First-principles data

compound, space group, method, result
MoPt₂Se₄STe, #1, r²SCAN+rVV10, average distance from S to its 3 nearest neighbors 2.388 Å
diarsenic trisulfide (As₂S₃), #12, r²SCAN+D3(BJ), average distance from S to its 3 nearest neighbors 2.490 Å
Sb₂Te₂SeS, #2, DFT-PBEsol, average distance from S to its 3 nearest neighbors 2.672 Å
AgSeSTaO₇, #40, HSE06+D3, average distance from S to its 3 nearest neighbors 1.536 Å
Bi₄SeS₂, #12, rev-vdW-DF2, average distance from S to its 3 nearest neighbors 2.804 Å
Pt₂Se₃S, #10, HSE06+D3, average distance from S to its 3 nearest neighbors 2.393 Å; average distance from Se to its 3 nearest neighbors 2.488 Å
Zr₃S₂Se₃Te, #8, r²SCAN+D3(BJ), average distance from S to its 3 nearest neighbors 2.572 Å